{"compound": "an isolated pair of neutral Mg and As atoms", "system": "lowest electronic state found, classical scattering by the repulsive part of the potential, by centre-of-mass energy", "method": "scalar-relativistic Hartree-Fock", "remark": "not checked against measurements", "momentum transfer cross-section σ_mt at a collision energy of 100 eV [Å²]": 3.12, "momentum transfer cross-section σ_mt at a collision energy of 300 eV [Å²]": 1.79, "momentum transfer cross-section σ_mt at a collision energy of 1000 eV [Å²]": 0.888, "momentum transfer cross-section σ_mt at a collision energy of 3000 eV [Å²]": 0.405}
{"compound": "gas-phase dissociation TiCp⁺ → Ti⁺ + Cp", "method": "ωB97M-V//ωB97X-D3(BJ)", "remark": "not checked against measurements; unsure, as CCSD(T) disagrees", "energy of dissociation at 0 K [eV]": 4.57}
{"compound": "Au atom occupying an W site in amorphous WN", "system": "mean of the per-site values", "method": "RPBE on r²SCAN geometries", "remark": "not checked against measurements; a learned potential made the glass; only 2 sites gave a value; sites were chosen for an easy hop of the host's atom", "energy barrier for hopping into an adjacent W vacancy [eV]": 0.26}
{"compound": "gas-phase dissociative ionization e⁻ + ScCl3(NHMe2) → ScCl2(NHMe2) + Cl⁺ + 2 e⁻", "method": "PBE0-D3(BJ)//ωB97X-D3(BJ)", "remark": "not checked against measurements", "thermodynamic threshold (T = 0 K) [eV]": 18.29}
{"compound": "Si–O bond scission in aqueous Si(OH)2F-OSi(OH)3, a molecular model of SiO2, by H2O with the aid of NH3", "system": "associative pathway, 3 additional explicit waters, etchant concentration 1 mol/L", "method": "B3LYP-D4/C-PCM", "remark": "this method missed its lab check", "G(top) − G(bottom) at 25 °C for the two points that set the ωB97M-V barrier [kJ mol⁻¹]": 54.9}
{"compound": "adsorbate-free Ir(111) surface", "system": "ordered monolayer of the phosphonic acid C8H19O3P (R-PO(OH)2 → RPO3H* + ½ H2, R = octyl), coverage 3.93 molecules nm⁻², 1 per surface cell", "method": "r²SCAN+rVV10 on rev-vdW-DF2 geometries", "remark": "this kind of calculation missed its lab check; such changes were mostly too negative", "work function difference (coated minus uncoated) [eV]": -2.05}
{"compound": "single gas-phase pair of neutral Pd and W atoms", "system": "spin-polarized (unrestricted), lowest state found", "method": "scalar-relativistic LDA", "remark": "unlike r2SCAN's", "net number of unpaired spins at a separation of 1.3 Å": 2, "net number of unpaired spins at a separation of 1.6 Å": 2}
{"compound": "Mn adatom on free-standing 1L 1H-MoTe2 with one top-face Te atom exchanged for O", "system": "adatom site after deposition from below", "method": "r²SCAN+rVV10", "Bader effective charge of Mn, positive for electron loss [e]": 0.62, "Hirshfeld spin moment of Mn [μB]": 5.30, "N↑ − N↓ [μB]": 7, "nearest-neighbor Mn–Te distance [Å]": 2.78}
{"compound": "gas-phase dissociative electron attachment e⁻ + GeF4(NMe3) → GeF4⁻ + NMe3", "method": "ωB97M-V//ωB97X-D3(BJ)", "remark": "not checked against measurements", "thermodynamic threshold (T = 0 K) [eV]": -0.50}
{"compound": "amorphous form of InGaZnO4", "system": "O atom (bonded to 1 In, 1 Ga and 1 Zn; 3.20 Å from the defect) at an O vacancy holding one H (charge +1; as H on metal; the missing O was bonded to 2 Ga and 1 Zn; nearest metals Ga at 1.8 Å, Zn at 2.0 Å, Ga at 2.8 Å, Zn at 3.2 Å and In at 3.3 Å)", "method": "r²SCAN", "remark": "such values missed their lab check; a learned potential made the glass", "C_Q (e²qQ/h) of ¹⁷O [MHz]": 4.35, "asymmetry parameter η of the electric field gradient tensor": 0.72}
{"compound": "the gas-phase dissociative electron attachment e⁻ + InH2(SiMe3) → InH(SiMe3) + H⁻", "method": "PBE0-D3(BJ)//ωB97X-D3(BJ)", "remark": "not checked against measurements", "thermodynamic threshold (T = 0 K) [eV]": 2.24}
{"compound": "Si (Fd-3m) with B on 1.56% of the Si sites (7.7×10²⁰ cm⁻³)", "system": "periodic array of neutral dopants, at the undoped r2SCAN lattice", "method": "r²SCAN", "remark": "not checked against measurements", "calculated lattice-strain component of ΔE_g upon doping [eV]": -0.023}